Computed values

Crystal; Symmetry; Case; Functional; Average displacement of first-nearest-neighbor atoms away from the defect site [angstrom]; Largest displacement magnitude among host-lattice atoms [angstrom]
SnGeSi2O8; Pmmm; neutral Ge-on-Si antisite (site 2 of 2), 36-atom cell; PBEsol; 0.072; 0.093
Al5Ga2InN8; P-42m, tetragonal; neutral In-on-Al antisite defect (site 2 of 2), periodic cell with 32 atoms; PBE; 0.198; 0.200
AlGaPAs; Pmm2, orthorhombic; neutral As vacancy, periodic cell with 32 atoms; r2SCAN; -0.236; 0.426
half-Heusler MnIrSb; F-43m, cubic; neutral Ir-on-Mn antisite defect, periodic cell with 24 atoms; PBEsol; -0.029; 0.035